Calculated properties

With r²SCAN, we obtain for Ta at the Ir(111)/3C-SiC(111) coincidence interface with Si-terminated SiC (one solute atom per 0.77 nm², matched at 4:3 surface cells, rotated by 30°, SiC strained by 1.9% and 1.9%) (remark: not checked against measurements; an idealized interface, with no sites tried inside the SiC) a segregation energy from a substitutional site in bulk Ir (negative if bound) (most stable site) of -0.18 eV.
Calculations on Mg segregated at the Σ3 (112)[11̄0] symmetric tilt grain boundary in fcc Ir (substituting for Ir 1.4 Å from the boundary plane, one solute atom per 0.72 nm²) with r²SCAN (remark: this method missed its lab check) yield a segregation energy from a substitutional site in bulk Ir (negative if bound) of 0.15 eV.
Calculations on Al at the coincidence interface of Ir(111) with N-terminated WC-type TaN(0001) (one solute atom per 1.02 nm², matched at 16:13 surface cells, rotated by 13.9°, TaN strained by 2.7% and 2.7%) with r²SCAN (remark: not checked against measurements; an idealized interface, with no sites tried inside the TaN) yield a segregation energy from a substitutional site in bulk Ir (negative if bound) (most stable site) of -0.89 eV.
Calculations on Mg at the coincidence interface of Ir(111) with β-Si3N4(0001) (substituting for Ir 0.4 Å from the interface plane, one solute atom per 1.60 nm², matched at 25:3 surface cells, rotated by 30°, Si3N4 strained by 3.2% and 3.2%) with r²SCAN (remark: not checked against measurements; an idealized interface, with no sites tried inside the Si3N4) yield a segregation energy from a substitutional site in bulk Ir (negative if bound) of -1.22 eV.
Calculations on Al at the coincidence interface of Ir(111) with Al-terminated α-Al2O3(0001) (one solute atom per 0.77 nm², matched at 3:1 surface cells, rotated by 30°, Al2O3 strained by -1.1% and -1.1%) with r²SCAN (remark: not checked against measurements; an idealized interface, with no sites tried inside the Al2O3; the cell's two interfaces act on each other across the thin layer) yield a segregation energy from a substitutional site in bulk Ir (negative if bound) (most stable site) of -0.96 eV.
Calculations on Ta at the coincidence interface of Ir(111) with bcc Ta(110) (substituting on the most compressed Ir site, one solute atom per 0.77 nm², matched at 6:5 surface cells, rotated by 19.5°, Ta strained by 0.8% and -1.3%) with r²SCAN (remark: not checked against measurements; an idealized interface, with no sites tried inside the Ta) yield a segregation energy from a substitutional site in bulk Ir (negative if bound) of 0.14 eV.
Calculations on P at the coherent interface of Ir(111) with Ru(0001) (one solute atom per 0.77 nm², matched at 1:1 surface cells, rotated by 0°, Ru strained by 0.5% and 0.5%) with GGA-PBEsol (remark: not checked against measurements; an idealized interface, with no sites tried inside the Ru) yield a segregation energy from a substitutional site in bulk Ir (negative if bound) (most stable site) of -0.06 eV.
With RPBE, we obtain for fluorine at the coincidence-lattice interface between Ir(111) and the N-terminated (0001̄) face of wurtzite-structure AlN (one solute atom per 0.77 nm², matched at 4:3 surface cells, rotated by 30°, AlN strained by 1% and 1%) (remark: not checked against measurements; an idealized interface, with no sites tried inside the AlN) a segregation energy from a substitutional site in bulk Ir (negative if bound) (most stable site) of -3.06 eV.